Simulation summary

| formula | space group | system | theory | remark | result |
|---|---|---|---|---|---|
| 2H-WSe$_2$ | P6$_3$/mmc | substitutional palladium on the tungsten site | HSE06 hybrid DFT | - | q$_{max}$ (stable charge states) 1 e |
| (010)-oriented β-Ga$_2$O$_3$ with a hydroxylated surface (terminal OH: 5.8 × 10¹⁴ cm⁻², bridging OH: 5.8 × 10¹⁴ cm⁻²) | - | Mo atom (in ClMoO2; bonded to 2 O and Cl, and to 3 O of the surface) of the adsorbed product of the step O-H* + MoO2Cl2 → O-MoO2Cl* + HCl, adsorption density 0.73 nm⁻² | HSE06 ΔSCF on r2SCAN+rVV10 geometries | its lab check passed, but had no case like this; its calibration, in a metal, may not carry over; the product may have lower forms; less sure, as electrons probably drifted into a level that the hole pulls down; functionals disagree widely; less sure for a transition metal in a compound | Mo 3d5/2 XPS peak position on a binding-energy scale zeroed at the adsorbate-free surface's vacuum level and calibrated with one measured line 238.73 eV |
| Ta | Im$\bar{3}$m | stretched along [100], otherwise unconstrained | r2SCAN meta-GGA | - | transverse strain perpendicular to the loading direction and to [010] at 1% tensile strain -0.4 %; transverse strain perpendicular to the loading direction and to [010] at 2.5% tensile strain -0.9 %; transverse strain perpendicular to the loading direction and to [010] at 5% tensile strain -1.8 %; transverse strain perpendicular to the loading direction and to [010] at 7.5% tensile strain -2.6 %; transverse strain perpendicular to the loading direction and to [010] at 10% tensile strain -3.4 %; transverse strain perpendicular to the loading direction and to [010] at 12.5% tensile strain -4.2 % |
| clean C54 TiSi$_2$(001) surface | - | Cl atom (bonded to Ti of the surface; one of 2 alike) of reacted Cl2 (split into 2 × Cl (on Ti)), adsorption density 0.64 nm⁻² | r2SCAN ΔSCF on r2SCAN+rVV10 geometries | its lab check passed, but had no case like this; the thin slab distorts; the surface is metastable, as it has a lower form; other products may be lower | Cl 2p3/2 core-level binding energy relative to E$_F$ (calibrated against one experimental peak) 198.06 eV |
| free-standing ($\bar{1}$01) slab of monoclinic (P21/c) Hf$_{0.5}$Zr$_{0.5}$O$_2$ with 8 cation layers | - | Hf and Zr planes interleaved one by one, -3% applied biaxial strain, both faces bare | r2SCAN+rVV10 | not checked against measurements | interlayer spacing between cation layers 1 and 2 (numbered from the surface, averaged over both faces) 1.917 Å; interlayer spacing between cation layers 2 and 3 (numbered from the surface, averaged over both faces) 2.080 Å; interlayer spacing between cation layers 3 and 4 (numbered from the surface, averaged over both faces) 2.086 Å; interlayer spacing between cation layers 4 and 5 (numbered from the surface, averaged over both faces) 2.048 Å |
| a-InGaZnO$_4$ | - | O atom (bonded to 1 In, 1 Ga and 1 Zn; 3.03 Å from the defect) at an O vacancy (charge 0; the missing O was bonded to 2 In, 1 Ga and 1 Zn; nearest metals In at 2.1 Å, Zn at 2.2 Å, In at 2.3 Å, Ga at 2.4 Å and Zn at 3.3 Å) | r2SCAN meta-GGA | not checked against measurements; a learned potential made the glass; with the core hole its sign may differ | initial-state O 1s core-level binding energy shift relative to the O average in the defect-free film -0.41 eV; O 1s binding energy shift in the initial-state approximation, relative to the same atom without the defect 0.26 eV |
| rutile TiO$_2$ with 1 Ti replaced by Y and 1 O by Cl in a supercell of 8 formula units | - | most stable ordering identified (Cm), optimized at zero stress, undistorted rutile axes labeled so that a ≤ b | DFT-LDA | not checked against measurements; undoped rutile TiO2 comes out much too soft; includes local shifts around the defects | mean polar off-centring of titanium along the a axis 0.086 Å; mean Ti polar displacement along the b axis 0.091 Å; average c-axis polar displacement of titanium atoms 0.000 Å |
| gas-phase dissociation Bi(NMe2)2 → Bi(NMe2) + NMe2 | - | - | PBE0-D3(BJ)//ωB97X-D3(BJ) | not checked against measurements; a ground state's spin is unsure | bond dissociation energy (BDE) at 0 K 1.37 eV |
| gaseous CoHI(CO)3 | - | - | ωB97M-V//ωB97X-D3(BJ) | - | ground-state spin multiplicity 2 |
| hydroxylated monoclinic HfO$_2$(001) surface with a bridging OH density of 7.6 nm⁻² | - | reaction O-H* + (O)2Hf(NMe2)2* → (O)3Hf(NMe2)* + HNMe2 (later ligand exchange; following O-H* + Hf(NMe2)4 → O-Hf(NMe2)3* + HNMe2 and then O-H* + O-Hf(NMe2)3* → (O)2Hf(NMe2)2* + HNMe2; the grafted Hf is bonded to three O of the surface), lateral cell area of 1.06 nm² | ωB97M-V//r2SCAN+rVV10 | r2SCAN+rVV10 missed its lab check on barriers; may be largely strain | forward reaction barrier, E$_a$,fwd 0.91 eV; reverse barrier from the adsorbed products 1.23 eV; energetic span of the reaction path, desorption included (largest rise from any state to a later one) 1.23 eV |
| monoclinic ZrO2 | P21/c | vacancy of O, charge -1, spin 1/2, on the O site with 4 Zr at a mean 2.21 Å, about C1 symmetry, nucleus: Zr with 6 O at 2.03 to 2.32 Å, 3.31 Å from the atom with the most spin | DD-PBE0 on HSE06 geometries | not checked against measurements; the sign means little, as η is near 1 | C$_Q$(⁹¹Zr) -23.6 MHz |
| β-Si$_3$N$_4$ | P6$_3$/m | defect pair of substitutional carbon on the nitrogen site and substitutional carbon on the silicon site, charge +2, spin 1/2, on the N site with 3 Si at a mean 1.73 Å, about Cs symmetry, nucleus: C with 2 N at 1.36 Å and 1 C at 1.47 Å, part of the defect, 1.47 Å from the atom with the most spin | HSE06 hybrid DFT | - | ¹³C hyperfine tensor eigenvalue with the smallest absolute value -31.8 MHz; A(¹³C) principal value (second largest in magnitude) -33.9 MHz; largest-magnitude principal value of the ¹³C hyperfine tensor -37.7 MHz; core-polarization correction to the ¹³C Fermi-contact hyperfine coupling 3.09 MHz |
| Si(100)-(2×1):H,NH$_2$ with one of each on every dimer and all NH$_2$ along the same edge of the row | - | surface N atom (bonded to 2 H and Si, and to Hf of the adsorbate; level with the adsorbate-free surface's top heavy atom; one of 2 alike) beside intact adsorbed HfCl4, adsorption density 0.85 nm⁻² | r2SCAN ΔSCF on r2SCAN+rVV10 geometries | its lab check passed, but had no case like this | N 1s XPS peak position on a binding-energy scale zeroed at the adsorbate-free surface's vacuum level and calibrated with one measured line 403.08 eV |
| gas-phase formation of MoClF$_5$ and Al(CH$_3$)$_2$F from MoF$_6$ and Al(CH$_3$)$_2$Cl via ligand exchange | - | - | r2SCAN-D4//ωB97X-D3(BJ) | not checked against measurements | H(TS) − ΣH(isolated starting reactants) at 298 K for step 1 of 2 on the singlet path -14.0 kJ/mol |
| (3-aminopropyl)triethoxysilane adsorbed on 4H-SiC(0001), with one OH on each top Si atom | - | coverage 0.56 per nm², intact | HSE06-D3//r2SCAN+rVV10 | not checked against measurements; an idealized termination | adsorption energy (negative if bound) -1.19 eV |
| dissociative electron capture by gaseous SnBr$_4$ to give SnBr$_3$⁻ and atomic bromine | - | - | CCSD(T)//ωB97X-D3(BJ) | not checked against measurements | E$_{th}$ (thermochemical, 0 K) -1.10 eV |
| Mo(NH$_2$)F$_6$* → Mo(NH$_2$)F$_5$* + F* on the Mo/N-terminated β-Mo$_2$N(001) surface | - | - | rev-vdW-DF2 | this method missed its lab check; the program warned about an electronic state | intrinsic activation energy of the surface step, from the adsorbed reactant 0.15 eV |
| MoOCl$_4$* → MoOCl$_3$* + Cl* on Mo(110) already carrying 10.7 × 10¹⁴ O adatoms/cm² | - | lateral cell area: 1.12 nm² | rev-vdW-DF2 | this method missed its lab check on clean surfaces' barriers; the layer has a lower arrangement that the search missed; the barrier may be far too high, as the path may not begin at the reactant's lowest pose; the layer rearranges into a higher form than its reference, and a lower one may exist; a lower path, on which other bonds change too, may exist | TS energy vs. gas-phase reactant -2.50 eV |
| bare Ru(0001) substrate | - | ordered monolayer of the thiol C7H8S (R-SH → RS* + ½ H2, R = benzyl), packing density 3.17 molecules/nm², 1 per supercell | r2SCAN+rVV10 on rev-vdW-DF2 geometries | not checked against measurements | average reaction energy per adsorbate (uncoated surface and gas as reference, negative = favourable) -2.87 eV; substrate workfunction (WF) before SAM deposition 5.17 eV |
| amorphous Ga-Zn oxide (Ga:Zn = 5:1) | - | Zn atom (bonded to 5 O; 3.85 Å from the defect) at an O vacancy holding one H (charge +1; as H on metal; the missing O was bonded to 3 Ga; nearest metals Ga at 2.0 Å, Ga at 2.4 Å, Ga at 2.5 Å, Ga at 3.1 Å and Zn at 3.5 Å) | LAK on r2SCAN geometries | such values missed their lab check; a learned potential made the glass | ⁶⁷Zn NMR quadrupolar coupling parameter C_Q -10.0 MHz |
| YAG (Y3Al5O12) | Ia-3d | Sn on Y's site | HSE06 hybrid DFT | this method missed its lab check | q$_{max}$ (stable charge states) 1 e; lowest stable charge state -1 e |
| hydroxylated α-Al$_2$O$_3$ substrate, (0001) face, bridging OH site density 15.3 nm⁻² | - | reaction O-H* + AlEt3 → O-AlEt2* + C2H6 (first ligand exchange), lateral cell area of 1.37 nm² | rev-vdW-DF2//r2SCAN+rVV10 | not checked against measurements | adsorption energy before reaction (negative if bound) -1.54 eV; energy change on going from the separated reactants to the separated products -2.19 eV; overall reaction energy at the best site found, separated reactants to separated products -2.59 eV; E(adsorbed products) − E(separated reactants), before desorption -2.44 eV; desorption energy of the gas-phase product 0.26 eV |
| HF on an initially clean (110) surface of GaP | - | molecular adsorbate, areal density 0.80 nm⁻² | r2SCAN+rVV10 | - | net charge of the adsorbed species by Bader partitioning -0.09 e; adsorption-induced vacuum level shift 0.02 eV |
| amorphous ternary oxide containing gallium and zinc in a mole ratio of 2 to 1 | - | Ga atom (bonded to 4 O at 1.81 to 1.92 Å), defect-free, melt-quenched sample 2 | r2SCAN with semicore states | such values missed their lab check; a learned potential made the glass | ⁷¹Ga NMR quadrupolar coupling parameter C_Q 12.5 MHz |